Calculated properties

According to transition-state theory on HSE06-D3(BJ)//r²SCAN+rVV10 with a CCSD(T) cluster correction, the etch step (*O)2Si(OH)2 + H2O(g) + H2O(g) → (*O)Si(OH)3 + *OH + H2O(g) (H2O breaking the Si-O back bond, with a second H2O as the proton's relay; once the site has reacted with 1 H2O) on α-quartz SiO<sub>2</sub> (10-10) slab, vicinal silanol coverage 7.6 nm⁻² (1.31 nm² cell) (remark: r2SCAN+rVV10 missed its lab check on barriers; a higher saddle may lie on the way) has a log10 of the rate constant in s⁻¹ for reaction from the adsorbed state at 25 °C of -20.7, a log10 of the rate constant in s⁻¹ for reaction from the adsorbed state at 250 °C of -7.2 and a log10 of the rate constant in s⁻¹ for reaction from the adsorbed state at 600 °C of 0.0.
At the transition-state theory on RPBE//r²SCAN+rVV10 level, the reaction CH3* + H* → CH4(g) (recombinative desorption) at two neighbouring top atoms (C-CH3 and C-H) on otherwise H-covered diamond(111) (0.88 nm² cell) (remark: r2SCAN+rVV10 missed its lab check on barriers; a spin crossing wasn't calculated) shows a common logarithm of the barrier-crossing rate coefficient in s⁻¹ at 700 °C of -0.3, a common logarithm of the barrier-crossing rate coefficient in s⁻¹ at 900 °C of 2.5 and a common logarithm of the barrier-crossing rate coefficient in s⁻¹ at 1100 °C of 4.5.
According to transition-state theory on r²SCAN+rVV10, the reaction CH3* + H* → CH4(g) (recombinative desorption) at the two atoms of the upper terrace's last dimer (Si-CH3 and Si-H) on 2×1-reconstructed Si(001) with rebonded SB steps, otherwise H-terminated (4.73 nm² cell) (remark: this method missed its lab check on barriers; a bare dimer is flat rather than buckled in some state) has a base-10 logarithm of the barrier-crossing rate constant in s⁻¹ at 400 °C of -7.5, a base-10 logarithm of the barrier-crossing rate constant in s⁻¹ at 600 °C of -2.7, a base-10 logarithm of the barrier-crossing rate constant in s⁻¹ at 800 °C of 0.3 and a base-10 logarithm of the barrier-crossing rate constant in s⁻¹ at 1000 °C of 2.4.
At the transition-state theory on ωB97M-V//r²SCAN+rVV10 level, the ligand transfer F* + BF2Cl → Cl* + BF3, which hands Cl to a top Hf atom (originally bonded to 6 F) on HfF4(100) (1.52 nm² cell) (remark: r2SCAN+rVV10 missed its lab check on barriers; the products lie above the transition state) shows a log10 of the rate constant (s⁻¹) from the adsorbed state at 150 °C of 11.3, a log10 of the rate constant (s⁻¹) from the adsorbed state at 250 °C of 11.7 and a log10 of the rate constant (s⁻¹) from the adsorbed state at 350 °C of 11.9.
At the transition-state theory on HSE06-D3(BJ)//r²SCAN+rVV10 with a ωB97M-V cluster correction level, the etch step (*N)SiF3 + HF(g) + H2O(g) → *NH + H2O(g) + SiF4(g) (HF breaking the last Si-N back bond, with H2O as the proton's relay; once the site has reacted with 2 HF) on β-Si<sub>3</sub>N<sub>4</sub>(0001) surface with 6.0 F atoms and 6.0 NH groups per nm² (1.50 nm² cell) (remark: r2SCAN+rVV10 missed its lab check on barriers) shows a log10 of the rate constant in s⁻¹ for reaction from the adsorbed state at 25 °C of -11.6, a log10 of the rate constant in s⁻¹ for reaction from the adsorbed state at 250 °C of -2.2 and a log10 of the rate constant in s⁻¹ for reaction from the adsorbed state at 600 °C of 2.7.
According to transition-state theory on HSE06-D3(BJ)//r²SCAN+rVV10, the reaction AsHC(CH3)3* → AsH* + H* + CH2C(CH3)2(g) (β-hydride elimination; the group's β H atom goes to a surface Ga atom that is two bonds from its site) at a threefold atom at the trench's edge and the dimer atom that it bears (Ga-AsHC(CH3)3 and As-H) on otherwise clean GaAs(001)-β2(2×4) surface (2.55 nm² cell) (remark: not checked against measurements; a lower path may exist; the reference surface relaxed to a lower form) has a base-10 logarithm of the barrier-crossing rate constant in s⁻¹ at 400 °C of -6.9, a base-10 logarithm of the barrier-crossing rate constant in s⁻¹ at 550 °C of -3.2 and a base-10 logarithm of the barrier-crossing rate constant in s⁻¹ at 700 °C of -0.6.
According to transition-state theory on r²SCAN+rVV10, the etch step (*Ge)GeF3 → *GeF + GeF2(g) (GeF2 leaving) on Ge(111), with one H on each top Ge atom (1.25 nm² cell) (remark: this method missed its lab check on barriers; the products lie above the transition state) has a log₁₀[k(25 °C)/s⁻¹] for the barrier-crossing step of -5.4, a log₁₀[k(250 °C)/s⁻¹] for the barrier-crossing step of 2.5 and a log₁₀[k(600 °C)/s⁻¹] for the barrier-crossing step of 6.7.
According to transition-state theory on HSE06-D3(BJ)//r²SCAN+rVV10, the reaction O-H* + O-Zr(C5H5)(NMe2)2* → (O)2Zr(C5H5)(NMe2)* + HNMe2 (later ligand exchange; following O-H* + ZrCp(NMe2)3 → O-Zr(C5H5)(NMe2)2* + HNMe2; the grafted Zr is bonded to one O and one OH of the surface) on hydroxylated hexagonal La<sub>2</sub>O<sub>3</sub>(0001) (10.0 OH nm⁻²) (1.20 nm² cell) (remark: r2SCAN+rVV10 missed its lab check on barriers; may be largely strain; other bonds change too; the products lie above the transition state) has a log10 k (s⁻¹) for barrier crossing from the initial state of the path, 100 °C of 10.3, a log10 k (s⁻¹) for barrier crossing from the initial state of the path, 200 °C of 10.8, a log10 k (s⁻¹) for barrier crossing from the initial state of the path, 300 °C of 11.2 and a log10 k (s⁻¹) for barrier crossing from the initial state of the path, 400 °C of 11.5.
According to transition-state theory on rev-vdW-DF2//r²SCAN+rVV10, the reaction O-H* + SiH3(NiPr2) → O-SiH3* + HNiPr2 (first ligand exchange) on GaN(0001) with three quarters of the topmost Ga atoms bearing OH and the remaining quarter bearing H<sub>2</sub>O (1.05 nm² cell) (remark: r2SCAN+rVV10 missed its lab check on barriers; other bonds change too; the polar slab has an unscreened field) has a log10(k/s⁻¹) from an intermediate at 100 °C of 8.1, a log10(k/s⁻¹) from an intermediate at 200 °C of 9.0, a log10(k/s⁻¹) from an intermediate at 300 °C of 9.6 and a log10(k/s⁻¹) from an intermediate at 400 °C of 10.0.
According to transition-state theory on r²SCAN+rVV10, the ligand transfer O* + TaF5 → O-TaF4* + F*, which hands F to a top Hf atom (originally bonded to 6 O) on adsorbate-free m-HfO<sub>2</sub>(-111) (1.31 nm² cell) (remark: not checked against measurements; a higher saddle may lie on the way) has a log10 of the rate constant (s⁻¹) from the adsorbed state at 150 °C of 4.8, a log10 of the rate constant (s⁻¹) from the adsorbed state at 250 °C of 6.1 and a log10 of the rate constant (s⁻¹) from the adsorbed state at 350 °C of 7.0.
At the transition-state theory on HSE06-D3(BJ)//r²SCAN+rVV10 level, the reaction O-AlEt2* + H2O2 → O-AlEt(OEt)* + H2O (oxidant's insertion; following O-H* + AlEt3 → O-AlEt2* + C2H6; the grafted Al is bonded to one O and one OH of the surface) on hydroxylated α-Al2O3(0001), with 15.3 bridging OH per nm² (1.37 nm² cell) (remark: not checked against measurements) shows a log10 of the rate constant in s⁻¹ from the adsorbed state at 300 °C of 6.2 and a log10 of the rate constant in s⁻¹ from the adsorbed state at 400 °C of 7.1.
According to transition-state theory on RPBE//r²SCAN+rVV10, the reaction H* + H* → H2(g) (recombinative desorption) at two neighbouring rebonded atoms at a step's foot (Si-H and Ge-H) on 2×1-reconstructed Si(001) with rebonded SB steps, otherwise Cl-terminated (4.73 nm² cell) (remark: r2SCAN+rVV10 missed its lab check on barriers) has a base-10 logarithm of the barrier-crossing rate constant in s⁻¹ at 400 °C of 1.5, a base-10 logarithm of the barrier-crossing rate constant in s⁻¹ at 600 °C of 4.5, a base-10 logarithm of the barrier-crossing rate constant in s⁻¹ at 800 °C of 6.4 and a base-10 logarithm of the barrier-crossing rate constant in s⁻¹ at 1000 °C of 7.7.
According to transition-state theory on r²SCAN+rVV10, the reaction OH* + N2H4 → NHNH2* + H2O (surface group's replacement) on hydroxylated wurtzite ZnO(0001), with 5.6 bridging OH per nm² (1.08 nm² cell) (remark: not checked against measurements; a more strongly bound state lies off this path; the polar slab has an unscreened field; the product isn't quite the equation's; the products lie above the transition state) has a log10 of the rate constant in s⁻¹ from the adsorbed state at 100 °C of 11.0, a log10 of the rate constant in s⁻¹ from the adsorbed state at 200 °C of 11.3, a log10 of the rate constant in s⁻¹ from the adsorbed state at 300 °C of 11.5 and a log10 of the rate constant in s⁻¹ from the adsorbed state at 400 °C of 11.6.
According to transition-state theory on RPBE//r²SCAN+rVV10, the ligand transfer F* + AlCl(CH3)2 → CH3* + AlFCl(CH3), which hands CH3 to a top Ba atom (originally bonded to 7 F) on BaF<sub>2</sub> surface with (111) orientation (1.48 nm² cell) (remark: r2SCAN+rVV10 missed its lab check on barriers; a higher saddle may lie on the way; a lower path may exist) has a log10 of the rate constant (s⁻¹) from the adsorbed state at 150 °C of -18.1, a log10 of the rate constant (s⁻¹) from the adsorbed state at 250 °C of -12.1 and a log10 of the rate constant (s⁻¹) from the adsorbed state at 350 °C of -8.0.
At the transition-state theory on ωB97M-V//r²SCAN+rVV10 level, the reaction O-H* + InMe3 → O-InMe2* + CH4 (first ligand exchange) on AlN(10-10) with full OH coverage of the surface Al sites and full H coverage of the surface N sites (one per site) (0.93 nm² cell) (remark: r2SCAN+rVV10 missed its lab check on barriers) shows a log10 of the rate constant in s⁻¹ from the adsorbed state at 300 °C of 7.3 and a log10 of the rate constant in s⁻¹ from the adsorbed state at 400 °C of 8.1.
According to transition-state theory on rev-vdW-DF2//r²SCAN+rVV10, the reaction O-Ti(NMe2)3* → O-TiH(NMe2)2* + MeN=CH2 (β-hydride elimination; following O-H* + Ti(NMe2)4 → O-Ti(NMe2)3* + HNMe2; the grafted Ti is bonded to one O of the surface) on hydroxylated anatase TiO2(001), with 4.7 terminal OH per nm² (1.28 nm² cell) (remark: not checked against measurements; the products lie above the transition state; the saddle may be that of another motion; the starting surface has a lower form) has a base-10 logarithm of the barrier-crossing rate constant in s⁻¹ at 100 °C of -13.3, a base-10 logarithm of the barrier-crossing rate constant in s⁻¹ at 200 °C of -7.7, a base-10 logarithm of the barrier-crossing rate constant in s⁻¹ at 300 °C of -4.1 and a base-10 logarithm of the barrier-crossing rate constant in s⁻¹ at 400 °C of -1.5.